DFT results

1. gaseous CH2CCHCHCHCCH, 10 Pa partial pressure, N2 buffer gas at 100 Pa: unimolecular rate theory on ωB97M(2)//PBE0-D3(BJ) (remark: the same calculation in ωB97M-V missed its lab check on main-group rates; faster routes may be missing) log10 of the upper-bound overall first-order rate of one-step unimolecular decomposition in s⁻¹ at 100 °C -31.2, log10 of the upper-bound overall first-order rate of one-step unimolecular decomposition in s⁻¹ at 200 °C -21.0, log10 of the upper-bound overall first-order rate of one-step unimolecular decomposition in s⁻¹ at 300 °C -14.4, log10 of the upper-bound overall first-order rate of one-step unimolecular decomposition in s⁻¹ at 400 °C -9.7, temperature giving an upper bound of 0.01 s⁻¹ on the total first-order rate constant for one-step unimolecular decomposition 670 °C
2. gaseous Ru(Me-amd)2(CO)2, 10 Pa in 100 Pa of N2, Me-amd: N,N'-dimethylacetamidinate: unimolecular rate theory on PBE0-D3(BJ) (remark: the same calculation in ωB97M-V missed its lab check on main-group rates) log10 of the upper-bound overall first-order rate of one-step unimolecular decomposition in s⁻¹ at 100 °C -7.4, log10 of the upper-bound overall first-order rate of one-step unimolecular decomposition in s⁻¹ at 200 °C -1.7, log10 of the upper-bound overall first-order rate of one-step unimolecular decomposition in s⁻¹ at 300 °C 1.6, log10 of the upper-bound overall first-order rate of one-step unimolecular decomposition in s⁻¹ at 400 °C 4.0